Simulation summary

Ni(CH3N(CH3)CH2C(CH3)O)(dmap) adsorbed on Al/Ni-terminated NiAl(110), dmap: 1-dimethylamino-2-propoxide / rev-vdW-DF2 / shortest adsorbate-to-substrate Ni–Al bond distance 2.52 Å / shortest Ni_ads–Ni_surf distance 2.52 Å / shortest adsorbate-to-substrate O–Al bond distance 1.86 Å / shortest adsorbate-to-substrate C–Ni bond distance 2.06 Å / shortest adsorbate-to-substrate N–Al bond distance 2.21 Å / maximum C–C bond distance in the adsorbate 1.54 Å